Computed values

## Hf2Cr3Ru [P6_3/mmc]
PBE results
largest spin moment on one atom: 0.000 μB